{"formula": "3C-silicon carbide", "xc": "GFN1-xTB (tight binding)", "energy per atom referenced to form 1 in space group P63mc [meV/atom]": -21.27}